Pb2SeTe (C2/m, #12), ordered, space group P2/m, 50% unlike pairs by DFT (PBEsol) → theoretical density 8.417 g/cm3, ⟨dNN⟩ 3.096 Å
Al2LuScO6 (I-42m, #121) by DFT-LDA → theoretical density 6.591 g/cm3, ⟨dNN⟩ 1.913 Å, length of lattice vector a 5.078 Å, c 7.227 Å, mean distance d_avg of the 12 nearest atoms from the Sc site 2.558 Å